intermetallic BaCuZn$_{3}$ (space group No. 221); LDA+SOC; D(E) averaged from about 0.2 eV below to about 0.2 eV above E$_{F}$: 0.612 states/eV per atom